Calculated properties

We ran r2SCAN ΔSCF on r2SCAN+rVV10 geometries on a surface Ru atom (bonded to O and 9 Ru, and to C of the adsorbate; 1.0 Å below the adsorbate-free surface's top heavy atom; one of 2 alike) beside reacted AlMe3 (split into C2H6Al (on O and Ru) and CH3 (on Ru)) on O-precovered Ru(0001) (0.25 ML, hcp sites, 2×2) (adsorbate coverage of 0.99 per nm²) (remark: its lab check passed, but had no case like this; other products may be lower) and found that its Fermi-referenced Ru 3d5/2 XPS binding energy calibrated to a single measured peak is 280.10 eV, its Ru 3d5/2 binding energy shift relative to the substrate peak is 0.11 eV, its initial-state component of the Ru 3d5/2 binding energy shift with respect to the substrate line is 0.18 eV and its final-state relaxation term in BE(Ru 3d5/2) − BE(substrate Ru 3d5/2) is -0.07 eV.